Compound & Symmetry & Case & Functional & Remark & Result \\
\hline
AsLaPd & P63/mmc, no. 194 & - & SevenNet-l3i5 (machine-learned potential) & - & volume 23 Å^3/atom \\
CdIn4Sb4S & R3m & - & PET-OMat-S (machine-learned potential) & - & lowest ω_opt(Γ) (< 0 if imaginary) 20.20 cm⁻¹ \\
Cl2FLa & C2/c, no. 15 & cell parameters taken from TbFCl2 & GGA-PBEsol & - & lowest ω_opt(Γ) (< 0 if imaginary) 52.99 cm⁻¹ \\
AlAuNb & P63/mmc, no. 194 & - & GGA-PBEsol & - & volume 16 Å^3/atom \\
Mg2Pd2Y & I4/mmm, no. 139 & - & HISS & - & DOS within ~0.2 eV of E_F 0.423 states/eV per atom \\
BiCdIS2 & C2/m, no. 12 & cell parameters taken from MgBiS2I & r²SCAN & without LO-TO splitting & maximum zone-center phonon frequency (no LO-TO splitting) 303 cm⁻¹ \\
AsF5Tl2 & I4mm, no. 107 & - & GGA-PBEsol & - & electron effective mass 0.62 m_0 \\
N4Sc4Zr & I4/m, no. 87 & - & SevenNet-0 (machine-learned potential) & - & C44 79.92 GPa; Poisson's ratio from the Hill-averaged bulk and shear moduli 0.293; isotropic aggregate V_P 7.921 km/s; isotropic aggregate V_S 4.285 km/s; Debye temperature from elastic wave velocities 607.5 K \\